Computed values

compound, space group, case, method, remark, on-site IFC of Al (softest axis) [eV/Å²], middle eigenvalue of the on-site force-constant matrix of Al [eV/Å²], on-site spring constant k_max of aluminum in the direction of greatest stiffness [eV/Å²]
indium gallium zinc oxide (ZnInGaO4), "R3m, No. 160", "Al incorporated on the In sublattice (AlIn), ordered structure, neutral charge state", HSE06, its small supercell probably lowers the symmetry, 10.6, 14.0, 14.0